{"formula": "dissociation of adsorbed RuF into adsorbed Ru and F on Ru(0001) with 23.6 preadsorbed B atoms per nm²", "case": "1.02 nm² cell", "xc": "harmonic transition-state theory on optB88-vdW//rev-vdW-DF2", "remark": "the same calculation in rev-vdW-DF2 missed its lab check on clean surfaces' barriers; the layer has a lower arrangement that the search missed; the search may have missed a lower arrangement of the layer; only an estimate, as no saddle converged", "log₁₀ of the forward rate constant kf (s⁻¹) at 200 °C": 12.9, "log₁₀ of the forward rate constant kf (s⁻¹) at 300 °C": 12.8, "log₁₀ of the forward rate constant kf (s⁻¹) at 400 °C": 12.8}
{"formula": "the reaction CH2CHCH2* + O* → CH2CCH2* + OH* on Mo(321)", "xc": "harmonic transition-state theory on RPBE//rev-vdW-DF2", "log10(kf/s⁻¹) at 200 °C, per site at unit coverages": -5.3, "log10(kf/s⁻¹) at 300 °C, per site at unit coverages": -2.1, "log10(kf/s⁻¹) at 400 °C, per site at unit coverages": 0.1, "log10 of the reverse rate constant in s⁻¹ at 300 °C, per site at unit coverages": 5.1}
{"formula": "IrO(acac)* → Ir(acac)* + O* on the Ir(211) surface", "case": "acac: acetylacetonate", "xc": "harmonic transition-state theory on rev-vdW-DF2", "remark": "this method missed its lab check on barriers; the barrier may be too low, as DFT didn't follow the whole path", "log₁₀ of the forward rate constant kf (s⁻¹) at 200 °C": 6.9, "log₁₀ of the forward rate constant kf (s⁻¹) at 300 °C": 8.0, "log₁₀ of the forward rate constant kf (s⁻¹) at 400 °C": 8.7, "log10 of the reverse rate constant in s⁻¹ at 300 °C, per site at unit coverages": 4.6}
{"formula": "the reaction CNH2* → NH2* + C* on N/Ti-terminated TiN(100)", "xc": "harmonic transition-state theory on r2SCAN+rVV10//rev-vdW-DF2", "remark": "the same calculation in rev-vdW-DF2 missed its lab check on barriers", "log₁₀ of the forward rate constant kf (s⁻¹) at 200 °C": 8.2, "log₁₀ of the forward rate constant kf (s⁻¹) at 300 °C": 9.2, "log₁₀ of the forward rate constant kf (s⁻¹) at 400 °C": 9.9, "log10 of the reverse rate constant in s⁻¹ at 300 °C, per site at unit coverages": 5.4}
{"formula": "surface reaction SiH2I_ads → SiHI_ads + H_ads on NiSi(010) terminated by both Ni and Si atoms (axis convention b < a < c)", "xc": "harmonic transition-state theory on rev-vdW-DF2", "remark": "this method missed its lab check on barriers; the barrier may be too low, as DFT didn't follow the whole path", "log₁₀ of the forward rate constant kf (s⁻¹) at 200 °C": 9.8, "log₁₀ of the forward rate constant kf (s⁻¹) at 300 °C": 10.3, "log₁₀ of the forward rate constant kf (s⁻¹) at 400 °C": 10.7, "log10 of the reverse rate constant in s⁻¹ at 300 °C, per site at unit coverages": 4.6}
{"formula": "the reaction PF* → F* + P* on Rh(111)", "xc": "harmonic transition-state theory on rev-vdW-DF2", "remark": "this method missed its lab check on barriers", "log₁₀ of the forward rate constant kf (s⁻¹) at 200 °C": 2.8, "log₁₀ of the forward rate constant kf (s⁻¹) at 300 °C": 4.6, "log₁₀ of the forward rate constant kf (s⁻¹) at 400 °C": 5.8, "log10 of the reverse rate constant in s⁻¹ at 300 °C, per site at unit coverages": 8.7}
{"formula": "surface reaction CH3CH2OH* + Cl* ⟶ CH3CH2O* + HCl* on the Co(0001) slab", "xc": "harmonic transition-state theory on rev-vdW-DF2", "remark": "this method missed its lab check on barriers", "log10(kf/s⁻¹) at 200 °C, per site at unit coverages": 2.0, "log10(kf/s⁻¹) at 300 °C, per site at unit coverages": 3.9, "log10(kf/s⁻¹) at 400 °C, per site at unit coverages": 5.2, "log10 of the reverse rate constant in s⁻¹ at 300 °C, per site at unit coverages": 10.6}
{"formula": "reaction Sc(MeCp)3* → Sc(MeCp)2* + (MeCp)* on Al/Sc-terminated Al3Sc(111)", "xc": "harmonic transition-state theory on r2SCAN+rVV10//rev-vdW-DF2", "remark": "the same calculation in rev-vdW-DF2 missed its lab check on barriers; only an estimate, as no saddle converged", "log₁₀ of the forward rate constant kf (s⁻¹) at 200 °C": 3.9, "log₁₀ of the forward rate constant kf (s⁻¹) at 300 °C": 5.4, "log₁₀ of the forward rate constant kf (s⁻¹) at 400 °C": 6.4, "log10 of the reverse rate constant in s⁻¹ at 300 °C, per site at unit coverages": -1.2, "common logarithm of the reaction probability per molecule striking the surface from the gas at 300 °C": -0.2}
{"formula": "the reaction SiI* + H* → HI* + Si* on Si-terminated tetragonal WSi2(112)", "xc": "harmonic transition-state theory on r2SCAN+rVV10//rev-vdW-DF2", "remark": "the same calculation in rev-vdW-DF2 missed its lab check on barriers; only an estimate, as no saddle converged", "log10(kf/s⁻¹) at 200 °C, per site at unit coverages": -2.6, "log10(kf/s⁻¹) at 300 °C, per site at unit coverages": 0.4, "log10(kf/s⁻¹) at 400 °C, per site at unit coverages": 2.5, "log10 of the reverse rate constant in s⁻¹ at 300 °C, per site at unit coverages": 12.7}
{"formula": "*SiH3SiHSiH3 → *SiH3SiH + *SiH3 on the Si-terminated (112) facet of tetragonal-phase MoSi2", "xc": "harmonic transition-state theory on optB88-vdW//rev-vdW-DF2", "remark": "the same calculation in rev-vdW-DF2 missed its lab check on barriers; the saddle is mainly another motion than the bond's breaking", "log₁₀ of the forward rate constant kf (s⁻¹) at 200 °C": 5.5, "log₁₀ of the forward rate constant kf (s⁻¹) at 300 °C": 6.6, "log₁₀ of the forward rate constant kf (s⁻¹) at 400 °C": 7.5, "log10 of the reverse rate constant in s⁻¹ at 300 °C, per site at unit coverages": 3.1}
{"formula": "CH3C(CH2)NH2_ads → CH3C(CH)NH2_ads + H_ads on silicon-terminated CoSi2(111)", "xc": "harmonic transition-state theory on r2SCAN+rVV10//rev-vdW-DF2", "remark": "the same calculation in rev-vdW-DF2 missed its lab check on barriers", "log₁₀ of the forward rate constant kf (s⁻¹) at 200 °C": 8.3, "log₁₀ of the forward rate constant kf (s⁻¹) at 300 °C": 9.1, "log₁₀ of the forward rate constant kf (s⁻¹) at 400 °C": 9.7, "log10 of the reverse rate constant in s⁻¹ at 300 °C, per site at unit coverages": 6.2, "common logarithm of the reaction probability per molecule striking the surface from the gas at 300 °C": 0.0}
{"formula": "reaction Mo(N(CH3)2)2(NH)* → Mo(HN(CH3)2)(N(CH3)2)N* on Mo/N-terminated β-Mo2N(001)", "xc": "harmonic transition-state theory on r2SCAN+rVV10//rev-vdW-DF2", "remark": "the same calculation in rev-vdW-DF2 missed its lab check on barriers", "log₁₀ of the forward rate constant kf (s⁻¹) at 200 °C": -2.3, "log₁₀ of the forward rate constant kf (s⁻¹) at 300 °C": 0.7, "log₁₀ of the forward rate constant kf (s⁻¹) at 400 °C": 2.8, "log10 kb(300 °C) in s⁻¹, backward reaction": 4.5}
{"formula": "reaction TaH2(Cp)* → TaH2* + (Cp)* on N-terminated ε-TaN(10-11)", "xc": "harmonic transition-state theory on RPBE//rev-vdW-DF2", "remark": "a much lower path may exist; DFT didn't follow the whole path", "log₁₀ of the forward rate constant kf (s⁻¹) at 200 °C": -7.1, "log₁₀ of the forward rate constant kf (s⁻¹) at 300 °C": -3.6, "log₁₀ of the forward rate constant kf (s⁻¹) at 400 °C": -1.1, "log10 of the reverse rate constant in s⁻¹ at 300 °C, per site at unit coverages": 11.6}
{"formula": "CHOH(ads) → COH(ads) + H(ads) on Si-terminated RhSi(011) (MnP type, axes b < a < c)", "xc": "harmonic transition-state theory on r2SCAN+rVV10//rev-vdW-DF2", "remark": "the same calculation in rev-vdW-DF2 missed its lab check on barriers", "log₁₀ of the forward rate constant kf (s⁻¹) at 200 °C": -0.9, "log₁₀ of the forward rate constant kf (s⁻¹) at 300 °C": 1.5, "log₁₀ of the forward rate constant kf (s⁻¹) at 400 °C": 3.3, "log10 of the reverse rate constant in s⁻¹ at 300 °C, per site at unit coverages": 7.5}
{"formula": "bond scission of adsorbed CH2CCH that gives CHCCH* and H* on tungsten (110)", "xc": "harmonic transition-state theory on optB88-vdW//rev-vdW-DF2", "remark": "the same calculation in rev-vdW-DF2 missed its lab check on barriers", "log₁₀ of the forward rate constant kf (s⁻¹) at 200 °C": 3.6, "log₁₀ of the forward rate constant kf (s⁻¹) at 300 °C": 5.2, "log₁₀ of the forward rate constant kf (s⁻¹) at 400 °C": 6.4, "log10 of the reverse rate constant in s⁻¹ at 300 °C, per site at unit coverages": 3.3}
{"formula": "decomposition of adsorbed cyclo[CH2CH2CH2CH2CH] to adsorbed cyclo[CH2CH2CH2CHCH] and adsorbed H on Si-terminated PtSi(011) (cell axes b < a < c)", "xc": "harmonic transition-state theory on rev-vdW-DF2", "remark": "this method missed its lab check on barriers", "log₁₀ of the forward rate constant kf (s⁻¹) at 200 °C": 1.6, "log₁₀ of the forward rate constant kf (s⁻¹) at 300 °C": 3.6, "log₁₀ of the forward rate constant kf (s⁻¹) at 400 °C": 5.0, "log10 of the reverse rate constant in s⁻¹ at 300 °C, per site at unit coverages": 1.3}